DFT results

Q: What does hybrid DFT (HSE06) give for Ta2NbAsSb2 (Amm2)?
A: The bulk modulus K is 155 GPa.

Q: What does DFT (PBEsol) give for ZnSbP (I2<sub>1</sub>2<sub>1</sub>2<sub>1</sub>) (lattice fixed to that of ZnAsP)?
A: The wavenumber of the lowest-lying optical phonon at the Brillouin zone centre (negative if imaginary) is 56.44 cm-1.